Formula; Space group; Method; Remark; Energy relative to the composition-weighted average of TaGe₂ and TaSi₂ in their I4/mmm forms [meV per atom]
Ta₂Si₃Ge; Amm2; SCAN+rVV10; doubtful: it includes the strain energy of another functional's geometry; 10.58